First-principles data

| Formula | Symmetry | System | Method | Remark | Energy of substitution [eV] |
|---|---|---|---|---|---|
| famatinite Cu$_{3}$SbS$_{4}$ | I$\bar{4}$2m | Ga-for-Cu substitution (site 2 of 2), substitution level 1/12 | SOGGA | doubtful: it includes the strain energy of another functional's geometry | -0.28 |
| rhombohedral Ni$_{6}$Ga$_{8}$Al | R$\bar{3}$ | Ge-for-Ga substitution (6-fold site), substitution level 1/16 | r²SCAN+rVV10 | - | 0.44 |
| SrSn2 | P-3m1 | Pb substituting for Sn, 1 in 18 | r²SCAN+rVV10 | - | 0.19 |
| monoclinic LiP | P2$_{1}$/c | Te-for-P substitution (4-fold site), substitution level 1/32 | DFT (LDA) | doubtful: it includes the strain energy of another functional's geometry | 1.28 |
| hexagonal Hf$_{2}$GaC | P6$_{3}$/mmc | Zn-for-Ga substitution, substitution level 1/8 | DFT-r2SCAN | - | 0.95 |
| hexagonal TlBr$_{2}$I | P6$_{3}$/mmc | S-for-I substitution, substitution level 1/8 | DFT-HSE06 | doubtful: it includes the strain energy of another functional's geometry | 2.25 |
| hexagonal LiBa$_{2}$CuP$_{2}$ | P$\bar{6}$m2 | Zn-for-Li substitution, substitution level 1/4 | SevenNet-l3i5+D3(BJ) (machine-learned potential) | - | 0.13 |
| hexagonal LaNiSb | P6$_{3}$/mmc | Pb-for-Sb substitution, substitution level 1/8 | DFT (LDA) | doubtful: it includes the strain energy of another functional's geometry | 1.46 |
| BrN3Pb | Pnma | O incorporated on the N sublattice (O(N)) (site 3 of 3), 1 in 24 | r²SCAN+rVV10 | - | 0.52 |
| triclinic ordered PtSe$_{1.2}$Te$_{0.8}$ | P$\bar{1}$ | Br-for-Se substitution (site 2 of 3), substitution level 1/12 | DFT-HSE06 | doubtful: it includes the strain energy of another functional's geometry | 0.77 |
| cubic Ti$_{2}$NbSn | Fm$\bar{3}$m | Al-for-Sn substitution, substitution level 1/8 | DFT-PBEsol | - | 0.28 |
| perovskite SrHfS$_{3}$ | Pnma | K-for-Sr substitution, substitution level 1/8 | SCAN+rVV10 | doubtful: it includes the strain energy of another functional's geometry | 3.70 |
| Ta3Ti2VC6 | P-1 | Nb substituting for Ta (site 2 of 2), 1 in 6 | DFT-PBEsol | - | 0.16 |
| Mo2ReS8Zr | Pmm2 | Bi incorporated on the Mo sublattice (Bi(Mo)) (site 2 of 2), 1 in 4 | r²SCAN+D3(BJ) | - | 4.28 |
| triclinic Mg$_{3}$CdZn$_{2}$Te$_{6}$ | P1 | S-for-Te substitution (site 5 of 6), substitution level 1/24 | DFT-r2SCAN | - | -0.87 |
| monoclinic BaAgAuS$_{2}$ | C2/m | Pb-for-Au substitution, substitution level 1/6 | r²SCAN+rVV10+SOC | doubtful: it includes the strain energy of another functional's geometry | 1.51 |
| Al2PSb | I-42d | As substituting for Sb, 1 in 16 | rev-vdW-DF2 | doubtful: it includes the strain energy of another functional's geometry | -0.63 |
| rhombohedral Hf$_{3}$Zr$_{4}$N$_{7}$ | R3 | C-for-N substitution (site 2 of 3), substitution level 1/14 | MACE-MPA-0 (machine-learned potential) | - | 1.21 |
| orthorhombic Cs$_{2}$Mn$_{3}$Te$_{4}$ | Ibam | As-for-Te substitution, substitution level 1/16 | PET-OMat-S (machine-learned potential) | not the ground state | 0.98 |
| Ga2GeO5 | Pnnm | B substituting for Ga (5-fold site), 1 in 8 | DFT-PBEsol | - | 0.37 |
| ZnGa4GeN6 | Cm | B substituting for Ga (site 1 of 2), 1 in 12 | DFT-r2SCAN | - | 0.85 |
| triclinic ordered Ga$_{0.75}$Al$_{0.25}$As$_{0.5}$Sb$_{0.5}$ | P1 | Sn-for-Ga substitution (site 2 of 3), substitution level 1/12 | TM | doubtful: it includes the strain energy of another functional's geometry | 0.98 |
| VW2CN2 | P-6m2 | Mo substituting for W, 1 in 8 | DFT-PBEsol | - | -0.15 |
| Ge-III | - | Ag on a lattice site (site 1 of 2), substitution level 1/48 | DFT-r2SCAN | - | 1.94 |